DFT results

cubic ruthenium aluminide (RuAl) (Pm-3m), isotropic in-plane tensile strain, (110) orientation, out-of-plane lattice spacing optimized by RPBE (remark: not checked against measurements; in r2SCAN an instability sets in before the peak) → first-peak true stress of the perfect crystal in biaxial tension 20.9 GPa, engineering strain at the ideal biaxial strength 11.1 %
gaseous BBr3(SMe2), name: tribromo(dimethyl sulfide)boron by PBE0-D3(BJ)//ωB97X-D3(BJ) (remark: not checked against measurements) → ionisation energy (vertical) 9.12 eV, adiabatic electron affinity (anion is a weakly bound complex of fragments) 0.91 eV, vertical photodetachment energy of the anion (loosely associated fragments) 4.29 eV
(01-12) surface of α-AlF3 at its hexacoordinate site, ligand transfer F* + Si(CH3)4 → CH3* + SiF(CH3)3, which hands CH3 to a top Al atom (originally bonded to 6 F), 1.92 nm² supercell by r2SCAN+rVV10 (remark: the product has a lower form) → ZPVE correction to ΔE_rxn (separated products relative to separated reactants) 0.02 eV
gaseous MoEt, name: ethylmolybdenum by ωB97M-V//ωB97X-D3(BJ) → multiplicity of the most stable spin state 6
conversion of [Cu(H2O)4]⁺ plus NH3 to [Cu(NH3)(H2O)2]⁺ plus 2 H2O in aqueous medium by ωB97M-V/SMD//B3LYP-D4 with 12 explicit outer waters plus a DLPNO-CCSD(T) correction found without them (remark: the same calculation in ωB97M-V/SMD missed its lab check; the method's mean absolute error on like measurements is 2.3 log units) → log stability constant (log₁₀ K) at 25 °C 8.4
(Mg, Ti)-codoped w-GaN with Mg on 4.17% and Ti on 4.17% of cation sites, σ = 0, Ga44Mg2Ti2N48 SQS (one configuration), homogeneous P reversal, wurtzite → h-BN-like → inverted wurtzite by HSE06 on r2SCAN+rVV10 geometries → calculated VBM–CBM gap (at the transition state) 2.81 eV
alpha-arsenic telluride, indium on the arsenic site, at the 4i position with 6 Te nearest neighbours at 2.87 Å on average by r2SCAN+rVV10 with HSE06 band edges (remark: a further charge may be stable; this method missed its lab check) → only stable charge state 0.00 e
interstitial molecular O2 in low-density amorphous InGaZnO4 (ρ = 4.75 g/cm³), void-adjacent site whose q = 0 configuration is triplet O2 with neither O metal-bound by DD-PBE0 (remark: a learned potential made the glass; not checked against measurements, and a related check on crystals missed; one site in one model) → effective Hubbard correlation energy U of the defect 0.22 eV
one Co atom on defect-free freestanding single-layer 1T-PtS2 by RPBE on r2SCAN+rVV10 geometries (remark: not checked against measurements) → permeation barrier across the sheet, referenced to the lowest-energy site 2.51 eV
amorphous In-Ga mixed oxide with a molar In-to-Ga ratio of 1:1, In atom (with a share of the trapped electrons; neighbours O at 2.16, 2.17 and 2.32 Å; nearest metal In at 2.93 Å; 1.85 Å from the defect) at an O vacancy (charge 0; the missing O was bonded to 2 In and 1 Ga; nearest metals In at 1.8 Å, In at 2.3 Å, Ga at 3.0 Å, Ga at 3.1 Å and Ga at 3.3 Å) by LAK on r2SCAN geometries (remark: such values missed their lab check, which had only other elements; a learned potential made the glass) → ¹¹⁵In quadrupolar coupling constant C_Q -372 MHz, asymmetry parameter η of the electric field gradient tensor 0.76
Mo(110) (clean surface), reaction MoCl5 → MoCl4* + Cl* at a full inhibitor layer of butylphosphonic acid (bound by BuPO3H2 → PC4H10O3* + ½ H2; 5.9 per nm²), 1.54 nm² surface unit cell, gas-phase pressure of 10 Pa by transition-state theory on r2SCAN+rVV10 (remark: not checked against measurements; each molecule is taken to wait as the bound ion; from a constrained structure, not a true saddle; the adsorbed precursor is ionized, so this holds only at about one per cell; the final products' energy is unknown; with estimated vibrations) → common logarithm of the net per-site reaction rate in s⁻¹ at 250 °C, competition from other reactions ignored -60.5, common logarithm of the net per-site reaction rate in s⁻¹ at 400 °C, competition from other reactions ignored -45.9, common logarithm of the net per-site reaction rate in s⁻¹ at 550 °C, competition from other reactions ignored -37.7
beta-silicon nitride, gold on the silicon site, charge +1, spin 1, about C1 symmetry, nucleus: N with 2 Si at 1.76 to 1.77 Å and 1 Au at 1.94 Å, with the most spin by HSE06 → smallest-magnitude principal value of the ¹⁴N hyperfine tensor 5.80 MHz, ¹⁴N A-tensor eigenvalue of intermediate magnitude 9.21 MHz, A(¹⁴N) principal value (largest in magnitude) 47.5 MHz, part of the ¹⁴N hyperfine constant a_iso due to core-electron spin polarization -14.8 MHz
the third transition state in the aqueous cleavage of the Si-Si bond of SiH2(OH)-Si(SiH3)2GeH3 (a cluster model of SiGe) by F⁻, 3 further explicit waters, etchant at 1 mol/L, associative path; at this point: H transfer by ωB97M-V/SMD//B3LYP-D4 → net atomic charge of the silicon centre from intrinsic atomic orbitals 1.42 e, IAO charge on the leaving Si -0.30 e
HfCp(NMe2)3 adsorbed on Si0.5Ge0.5(100)-(2×1), with one H on each dimer atom, molecular adsorbate, areal density 0.82 nm⁻² by r2SCAN+rVV10 (remark: one random arrangement of the alloy) → E_def,surf 0.01 eV, ΔE_def of the adsorbate 0.04 eV, ΔE_int of the deformed adsorbate and slab -0.69 eV, E_ads,nl (nonlocal dispersion part of the adsorption energy) -0.54 eV
W(110) (clean surface), reaction MoOCl4 → MoOCl3* + Cl*, surface cell area 1.13 nm² by rev-vdW-DF2//r2SCAN+rVV10 (remark: not checked against measurements) → E(adsorbed products) − E(separated reactants), with the surface annealed -6.63 eV
the product complex of the gas-phase protolysis Ru(C2H5)Cp(CO)2 + CH3OH → Ru(C2H5)(CH3O)(CO)2 + CpH, singlet by ωB97M-V//ωB97X-D3(BJ) (remark: not checked against measurements) → ΔH_298 with respect to the isolated reactants 105.4 kJ mol⁻¹